Computed values

crystal	space group	case	functional	remark	result
bare platinum(111)	-	reaction MoCl5 → MoCl4* + Cl* at a full inhibitor layer of bis(dimethylamino)dimethylsilane (bound by SiMe2(NMe2)2 → SiC6H17N2* + ½ H2; 1.2 per nm²), A = 1.67 nm², P = 10 Pa	transition-state theory on optB88-vdW//r2SCAN+rVV10	not checked against measurements; its electronic state is in doubt; the product can fall back, so it assumes a further step that takes 1 s; with estimated vibrations	log10 of the net rate per site in s⁻¹ at 250 °C, ignoring competing reactions 0.5; log10 of the net rate per site in s⁻¹ at 400 °C, ignoring competing reactions 0.5; log10 of the net rate per site in s⁻¹ at 550 °C, ignoring competing reactions 0.6
one Ru atom inserted into a silicon-rich a-SiN:H network containing 13% hydrogen	-	εF = Eg/2, referenced to the VBM	r2SCAN	not checked against measurements; the glass is a bond-switching model	preferred charge state 0.00 e
zirconium diboride (ZrB2)	P6/mmm, #191	Ru(i) migration	PBEsol on r2SCAN geometries	not checked against measurements; may not be converged with the cell's size	transition-state solution energy of Ru, highest saddle, vs. elemental bulk Ru 11.23 eV
N_O in amorphous In-Ga-Zn-O (In:Ga:Zn = 1:4:1)	-	O site, originally CN = 3 with r(O–Ga) = 1.82, 1.83 Å and r(O–Zn) = 2.02 Å	DD-PBE0	a learned potential made the glass; not checked against measurements, and a related check on crystals missed; a single hole may be bound too weakly; one site in one model	(0/1−) defect level below the bottom of the conduction band 0.98 eV; (0/1−) defect level above the top of the valence band 3.16 eV
the reaction cyclo[CH2CH2CH2CH2CH2CH]* → cyclo[CH2CH2CH2CH2CHCH]* + H* on Si-terminated C54-TiSi2(111)	-	-	rev-vdW-DF2	-	stretched C-H bond length in the TS geometry (bond breaking) 2.12 Å; imaginary frequency of the transition state (magnitude, rigid slab) 40 cm-1; total net Bader charge of the adsorbed species in the TS geometry -1.36 e; ΔZPE‡ (forward) -0.16 eV
AlH2F* → AlH2* + F* step on the Al-terminated γ-TiAl(110) slab	-	-	r2SCAN+rVV10//rev-vdW-DF2	this method puts whole depositions too far uphill; a bond is so stretched that an adsorbate may be little more than its pieces; the slab's lower magnetic state isn't used	ΔrE for separately adsorbed species 0.53 eV
wurtzite AlN	P63mc	vacancy of Al, net spin 1 μB at charge -2 and 0 μB at charge -3, in a metastable form at charge -2	r2SCAN	such values missed their lab check	Franck–Condon relaxation energy in charge state -2 after a vertical transition from charge state -3 0.44 eV; Huang–Rhys factor in charge state -2, starting from the geometry of charge state -3 7.0; effective vibrational quantum ħΩ at charge -2 along the generalized coordinate Q between charge states -2 and -3 46 meV; Franck–Condon relaxation energy in charge state -3 after a vertical transition from charge state -2 0.69 eV; Huang–Rhys factor in charge state -3, starting from the geometry of charge state -2 11; effective vibrational quantum ħΩ at charge -3 along the generalized coordinate Q between charge states -2 and -3 55 meV
CuLaGe2	Cmcm, #63	after r2SCAN structural relaxation, unit cell with c < a < b	PBEsol + Boltzmann transport with a constant mean free path	the same calculation in r2SCAN missed its lab check; the mean Hall coefficient's sign depends on the scattering that is assumed; so anisotropic that a polycrystal's value can lie far from the mean	weak-field ordinary Hall coefficient at 295 K with the magnetic field along the a axis 6.27 ×10⁻¹⁰ m³/C; weak-field ordinary Hall coefficient at 295 K with the magnetic field along the b axis -2.06 ×10⁻¹⁰ m³/C; low-field ordinary RH (295 K, H ∥ c) -1.60 ×10⁻¹⁰ m³/C; directional mean of the ordinary Hall coefficient for ωcτ ≪ 1 at 295 K (RH < 0 for electrons) 0.868 ×10⁻¹⁰ m³/C
amorphous InGaZnO4 of low density (5.24 g/cm³)	-	H atom (neighbours Zn at 1.57 Å (which has 2 O), In at 2.09 Å (4 O); nearest O at 2.77 and 2.82 Å) at an O vacancy holding one H (charge -1; as H on metal; the missing O was bonded to 1 In and 2 Zn; nearest metals In at 1.7 Å, Zn at 1.8 Å, Zn at 1.9 Å, Zn at 2.5 Å and Zn at 3.2 Å)	LAK on r2SCAN geometries	such values missed their lab check, which had only other elements; a learned potential made the glass; metals trap two of the electrons, and in HSE06 such forms are almost never as stable as charge +1	²H quadrupolar coupling constant (C_Q) 0.067 MHz; EFG asymmetry parameter η 0.26
magnesium incorporated at one lattice site of the silicon plane that terminates the (112) surface of tetragonal WSi2	-	-	RPBE on rescaled rev-vdW-DF2 geometries	the same calculation in rev-vdW-DF2 missed its lab check on pure metals	substitutional energy of Mg at the Si site (μ_Mg and μ_Si from the pure solids) -0.32 eV; solute segregation energy (zero at the corresponding site 4.4 Å deep, negative where this site is more stable) -1.84 eV
amorphous Si3N4 slab terminated by NH2 (4.3 nm⁻²) and NH (4.3 nm⁻²)	-	C atom (in C2H4; bonded to 2 H and C, and to N of the surface) of reacted C2H4 (inserted into a surface Si-N bond), coverage 0.86 × 10¹⁴ cm⁻²	HSE06 ΔSCF on r2SCAN+rVV10 geometries	not checked against measurements; one small patch, and a learned potential made the glass; the surface is metastable, as it has a lower form; other products may be lower	C 1s binding energy shift relative to C bonded to 2 H and C in gas-phase C2H4 -1.76 eV
zincblende SiGe	F-43m, #216	H-B pair (H(i)–B(Ge)), an ordered alloy, charge -1, spin 1/2, about C3v symmetry, nucleus: Si with 4 Ge at 2.40 Å, 8.09 Å from the atom with the most spin, mean of 3 alike	r2SCAN on HSE06 geometries	this charge is never the stable one; probably depends on the cell's size	net unpaired spin inside the atomic Voronoi polyhedron 0.012 electrons